[r2SCAN] aluminium (Al) in Fm-3m, (111) cleavage through a layer of substitutional Pb on Al sites, Pb areal density 3.63 nm⁻², i.e. 1 per 4 in-plane primitive cells, uncharged cell, interlayer spacing 2.30 Å at the cut (remark: this method missed its lab check): E_seg per Pb atom (bulk → relaxed cleavage surface, negative values weaken cohesion) = -2.14 eV, relaxed (W_sep − W_sep,pure)/W_sep,pure = -65.9 %